* Cs7Cu7O12(O2)2 (space group C2/m): r2SCAN+U mean sound velocity (Debye average) 1.38 km s⁻¹, maximum speed of sound in any direction 3.88 km s⁻¹, lowest elastic wave velocity along any direction 0.94 km s⁻¹, characteristic acoustic impedance of the polycrystalline material 9.9 MRayl, amorphous limit of the lattice thermal conductivity at room temperature from the Cahill model 0.35 W/(m K)